Calculated properties

With r2SCAN-D4/SMD//B3LYP-D4, we obtain for the wet-etch step in which HF in water breaks the Si-Ge bond of the SiGe cluster model SiH2(GeH3)-GeH3 (associative pathway, 6 additional explicit waters, etchant concentration 1 mol/L) (remark: this method missed its lab check; the change with temperature is unreliable; rough, as its top isn't a saddle; ωB97M-V's barriers for Ge and SiGe are far above those from measured etch rates) a log10(k_Eyring/s⁻¹) per bond at 80 °C with 1 mol/L etchant of -1.9.
With ωB97M-V/C-PCM//B3LYP-D4, we obtain for H3O⁺-assisted Si–O bond scission by HF in the hafnium silicate cluster SiF3-OHf(OH)3 in water (associative mechanism, 3 additional explicit waters, preformed etchant complex at 1 mol/L) (remark: this method missed its lab check; the change with temperature is unreliable; the metal has fewer neighbors than in many solids, so may react far more easily than its film; the metal may hold too few waters; forms with a further bridge, which can be much lower, were left out) a log10(k_Eyring/s⁻¹) per bond at 80 °C with 1 mol/L pre-associated etchant of 6.4.
With r2SCAN-D4/SMD//B3LYP-D4, we obtain for the aqueous cleavage of the Cd-Te bond of Cd(OH)(H2O)2-TeH (a cluster model of CdTe) by HCl (3 further explicit waters, etchant at 1 mol/L, its parts already together, a path on which the metal first binds the new group) (remark: this method missed its lab check; the change with temperature is unreliable; the metal has fewer neighbors than in many solids, so may react far more easily than its film; the metal may hold too few waters; ωB97M-V's barriers on metals are below measured ones) a log10(k_Eyring/s⁻¹) per bond at 80 °C with 1 mol/L pre-associated etchant of 4.0.
Calculations on aqueous Ge–Si hydrolysis (cluster: GeH(SiH3)2-SiH3, model for: SiGe, reagent: H2O, assisting species: NH3) (direct reaction in 1 M etchant without forming an adduct, 3 extra explicit solvent waters) with LC-ωPBE-D3(BJ)/SMD//B3LYP-D4 (remark: this method missed its lab check; the change with temperature is unreliable; ωB97M-V's barriers for Ge and SiGe are far above those from measured etch rates) yield a log10(k_Eyring/s⁻¹) per bond at 80 °C with 1 mol/L etchant of -16.5.
With PBE0-D3(BJ)/SMD//B3LYP-D4, we obtain for the aqueous cleavage of the Ga-N bond of GaF2(H2O)-NHGa(OH)2(H2O) (a cluster model of GaN) by HCl (3 further explicit waters, etchant at 1 mol/L, its parts already together, a path on which the metal first binds the new group) (remark: this method missed its lab check; the change with temperature is unreliable; the metal has fewer neighbors than in many solids, so may react far more easily than its film; the metal may hold too few waters; ωB97M-V's barriers on metals are below measured ones; forms with a further bridge, which can be much lower, were left out) a log10(k_Eyring/s⁻¹) per bond at 80 °C with 1 mol/L pre-associated etchant of 2.0.
With DLPNO-CCSD(T)/CBS//B3LYP-D4 plus ωB97M-V/SMD solvation, we obtain for oxidation of the GeH3-H Ge-H bond by H2O2 in F⁻-containing aqueous solution (extra explicit H2O: 3, etchant: 1 M and preassociated, oxidation: single-step) (remark: this method missed its lab check; the change with temperature is unreliable; another saddle is lower in this method; ωB97M-V's barriers for Ge and SiGe are far above those from measured etch rates) a log10(k_Eyring/s⁻¹) per bond at 80 °C with 1 mol/L pre-associated etchant of -12.6.
With ωB97M-V/C-PCM//B3LYP-D4, we obtain for aqueous-phase H2SO5 oxidation of the Si-H bond, with Si(OSiH3)2(SiH3)-H as a cluster model of the native oxide of silicon (microsolvated by 3 additional waters, 1 M etchant with its components preassociated, oxidation via a stepwise route) (remark: this method missed its lab check; the change with temperature is unreliable) a log10(k_Eyring/s⁻¹) per bond at 80 °C with 1 mol/L pre-associated etchant of -8.0 and a log10(k_Eyring/s⁻¹) per bond at 130 °C with 1 mol/L pre-associated etchant of -6.8.